Computed values

Compound & System & Method & Remark & Energy change on going from the flat-lying to the heaped or upright form [eV] \\
\hline
4-atom cluster of cobalt on an α-cristobalite SiO2(101) slab terminated with 4.9 single silanols nm⁻² & unreacted adsorbed state & HSE06+D3(BJ)//r2SCAN+rVV10 & the same calculation in r2SCAN+rVV10 missed its lab check; may include a change of the surface itself; rests on an intact structure that is metastable against reacting with the surface; the program warned about an electronic state; the flat form isn't level & 0.04 \\
Nb_2 on OH-covered monoclinic HfO2(-111) (terminal OH: 2.3 nm⁻², bridging OH: 2.3 nm⁻²) & unreacted adsorbed state & PBEsol & the same calculation in r2SCAN+rVV10 missed its lab check; rests on an intact structure that is metastable against reacting with the surface; the heaped form may be barely stable, or a saddle & 2.02 \\
Zn3 cluster on Mo(110) & unreacted adsorbed state & PBEsol & the same calculation in r2SCAN+rVV10 missed its lab check & 1.32 \\
a 5-atom Zn cluster on bare MgO(100) & unreacted with the surface & rev-vdW-DF2 & the same calculation in r2SCAN+rVV10 missed its lab check; a larger cell may hold a lower, longer shape & -0.15 \\
supported In_4 cluster on bare NiAl(110) & unreacted adsorbed state & r2SCAN+rVV10 & this method missed its lab check & 0.67 \\
Nb_6 cluster on monolayer MoSe2 & unreacted adsorbed state & r2SCAN+rVV10 & this method missed its lab check & -2.57 \\
Re_3 adsorbed on pristine β-Mo2N(001) & unreacted adsorbed state & RPBE & the same calculation in r2SCAN+rVV10 missed its lab check; rests on an intact structure that is metastable against reacting with the surface; the heaped form may be barely stable, or a saddle & 1.16 \\
Mg4 cluster on Ag(111) & unreacted adsorbed state & RPBE & the same calculation in r2SCAN+rVV10 missed its lab check & 0.50 \\